First-principles data

With HSE12s, we obtain for MgCdZnS3 in R3m (-2% uniaxial strain along [11-20]) a calculated E_g (direct) of 2.910 eV. With r²SCAN, we obtain for Y3Ru2Ga in P4/mmm a phonon contribution to the basal-plane electrical resistivity at 300 K of 9.902 μΩ cm, a phonon-induced electrical resistivity in the c direction at 300 K of 24.64 μΩ cm, an EPC constant λ of 0.346 and a mean free path of electrons at 300 K of 11.54 nm.